Simulation summary

We ran HSE06+D3(BJ) on triclinic HfTe3 (P-1, no. 2) and found that its density of states within about 0.4 eV of the Fermi level is 0.248 states/eV per atom.
When orthorhombic CuTiGe (Pnma, no. 62) is calculated with GGA-PBEsol, the density of states within about 0.4 eV of the Fermi level is 0.625 states/eV per atom.
When a substitutional In impurity at the Al site in tetragonal YGaAl2 (P4/mmm, no. 123) (1-in-16 replacement) is calculated with r2SCAN+rVV10, the density of states within about 0.4 eV of the Fermi level is 0.318 states/eV per atom.
We ran GGA-PBEsol on Sn7Ge3Si4 (P1) and found that its density of states within about 0.4 eV of the Fermi level is 0.200 states/eV per atom.